Computed values

When Cs₂CaI₂Cl₂ [I4/mmm] is calculated with PET-MAD-S 1.6 (machine-learned potential) (remark: doubtful: the cell and its end members may not have kept one structure), the mixing enthalpy with respect to I4/mmm Cs₂CaI₄ and I4/mmm Cs₂CaCl₄ is 77.73 meV atom⁻¹.